Compound, Space group, Method, Mean distance from the Y site to its 6 nearest neighbours [Å]
Y2SnGeO7, Cm, HSE06, 2.281